Ce-substituted Pbca Hf₀.₅Zr₀.₅O₂ (antipolar orthorhombic), Ce/(all cations) = 6.25%, clamped to the polar phase's (001) plane at -3% biaxial strain, in its own lowest orientation, one quasi-random Hf15Zr15Ce2O64 cell
functional: r2SCAN+rVV10
average volume per cation: 33.33 Å³
σ∥ (mean in-plane stress, tensile positive): -3.8 GPa

wz-AlN:Ca,Ti with 12.5% Ca and 12.5% Ti as percentages of all cation sites, stress-free, one quasi-random Al36Ca6Ti6N48 cell, single domain
functional: LDA
remark: the same calculation in r2SCAN+rVV10 missed its lab check
d33 piezoelectric coefficient: 11.9 pm/V
d31 piezoelectric coefficient: -4.6 pm/V
d15 piezoelectric coefficient: -3.6 pm/V
d33,f of a substrate-clamped film along the c axis: 7.48 pm/V

3C-gallium(III) phosphide, interstitial H atom, charge +1, no free-carrier scattering, 1e20 defects/cm³
functional: r2SCAN + T-matrix and Boltzmann transport
remark: this method missed its lab check on dopants that give free carriers; the defect's scattering is probably a little low; rough, as an atom is too loosely held to be harmonic
lattice thermal conductivity κL at 200 K: 49.7 W m-1 K-1
lattice thermal conductivity κL at 400 K: 28.1 W m-1 K-1
lattice thermal conductivity κL at 600 K: 20.1 W m-1 K-1

diffusion of Ge along the Σ9 (221)[11̄0] symmetric tilt grain boundary of fcc Au
functional: RPBE
remark: the same calculation in r2SCAN missed its lab check
energy of substitutional Ge relative to the lowest-energy Ge configuration there: 0.00 eV
relative energy of the substitutional Ge–vacancy pair on Au sites, referenced to the most stable Ge state there: 0.18 eV
energy penalty for Ge as an interstitial or interstitialcy relative to its most stable state there: 0.20 eV

SrRuO₃/t-BaTiO₃ (P4mm)/SrRuO₃ (001) junction with RuO₂-terminated electrodes at zero bias (short circuit), 17 cation planes thick, ending in BaO, cubic perovskite SrRuO3 strained to fit the film, abrupt single-domain model, with Pb in place of all the outermost cations at its top interface, at the bottom electrode
functional: RPBE on r2SCAN+rVV10 geometries
remark: the same calculation in r2SCAN+rVV10 missed its lab check; sensitive to spin; a band edge may be pinned at the Fermi level; a band edge is near the Fermi level in r2SCAN+rVV10, so carriers may spill into the film; includes any change in the interface's bonding
electron barrier change ΔΦn upon polarization switching (away from the electrode minus toward it): 0.77 eV

methylated amorphous SiO2 (a model of SiOCH), with 2.8 Si-CH3 and 1.4 OH per nm², bis(ethylcyclopentadienyl)ruthenium adsorbed on a full inhibitor layer of HCOOH (bound by HCOOH + OH* → CHO2* + H2O; 1.4 per nm²), 1.45 nm² cell
functional: HSE06-D3(BJ)//r2SCAN+rVV10
remark: not checked against measurements; one patch of a glass that a learned potential made; the slab may have a lower form
energy change on adsorption of the intact molecule (negative if bound): -0.78 eV

hydrogen-free a-SiOC containing 9 at.% carbon (Si₄₂C₁₀O₆₄ cell), reaction Si-C + H2 → Si-H + H-C of one molecule with one Si-C bond, at one 1.98 Å bond picked for a low transition state and for a low product, with the attacked Si bonded to 3 O and 1 C, and the leaving C to 4 Si at angles of 108°, 108° and 120° to the bond
functional: rev-vdW-DF2 on r2SCAN+rVV10 geometries
remark: the same calculation in r2SCAN+rVV10 missed its lab check on reaction energies; the glass is a bond-switching model
overall reaction energy from the free gas molecule and guest-free glass to the product (negative if downhill): -1.04 eV

3C-carborundum, Mo at the C position
functional: DD-RSH-CAM
highest stable defect charge state: 2 e
minimum stable charge q_min: 0.00 e

gaseous CH2
functional: PBE0-D3(BJ)
μ: 0.60 D
HOMO eigenvalue: -7.19 eV
calculated HOMO–LUMO gap: 5.27 eV
ZPVE: 45.4 kJ/mol
standard molar entropy at 298 K: 195 J/(mol K)
harmonic wavenumber of the most intense infrared absorption: 1053 cm-1

[Cr(C₂H₄O₇P₂)(H₂O)₄]⁻(aq), octahedral, quartet, ligand bound by 2 phosphoryl O, protonated at alcohol O; ligand, in any protonation state: 1-hydroxyethane-1,1-diphosphonate
functional: ωB97M-V/SMD//B3LYP-D4 with no outer waters
intrinsic atomic orbital partial charge on chromium: 1.52 e
intrinsic atomic orbital charge on the 1-hydroxyethane-1,1-diphosphonate ligand: -2.98 e
IAO charge per coordinated H2O (avg.): 0.12 e
most positive H atomic charge (IAO): 0.443 e
integrated spin density on Cr: 2.91

gas-phase reaction GeH2(NMe3) → GeH2 + NMe3
functional: CCSD(T)//PBE0-D3(BJ)
remark: not checked against measurements
bond dissociation enthalpy (BDE) at 298 K: 121.2 kJ/mol

diamond cubic elemental silicon (Fd3̄m), interstitial F atom, charge +1, C2 symmetry, atom: the defect's F, with 2 Si as neighbours
functional: r2SCAN
Einstein frequency along the stiffest axis (all other atoms fixed): 552 cm-1
middle principal Einstein frequency of the atom with the rest of the lattice held fixed: 117 cm-1
lowest principal Einstein frequency of the atom with the rest of the lattice held fixed: 106 cm-1

D022 VNi₃
functional: r2SCAN
remark: not checked against measurements
areal ballistic conductance for transport normal to the (001) plane: 0.635 ×10¹⁵ S/m²
areal ballistic conductance for transport normal to the (100) plane: 0.590 ×10¹⁵ S/m²
areal ballistic conductance for transport normal to the (110) plane: 0.628 ×10¹⁵ S/m²
areal ballistic conductance for transport normal to the (101) plane: 0.600 ×10¹⁵ S/m²
areal ballistic conductance for transport normal to the (111) plane: 0.632 ×10¹⁵ S/m²
average Sharvin conductance per unit area over all plane orientations: 0.623 ×10¹⁵ S/m²

W (110), bare, methoxo(methyl)bis(methylcyclopentadienyl)hafnium adsorbed on a full inhibitor layer of butanal (bound by butanal → C4H7O* + ½ H2; 4.0 per nm²), less one molecule per cell,, 1.48 nm² cell
functional: rev-vdW-DF2//r2SCAN+rVV10
remark: not checked against measurements
energy change on adsorption of the intact molecule (negative if bound): -0.95 eV

gas-phase reaction ZnCl(NHtBu) → ZnCl + NHtBu
functional: CCSD(T)//PBE0-D3(BJ)
remark: not checked against measurements
bond dissociation enthalpy (BDE) at 298 K: 339.7 kJ/mol

the gas-phase ion-pair formation e⁻ + BCl2(OEt) → BCl(OEt)⁺ + Cl⁻ + e⁻
functional: PBE0-D3(BJ)//ωB97X-D3(BJ)
remark: not checked against measurements
thermochemical threshold Eth(0 K): 8.05 eV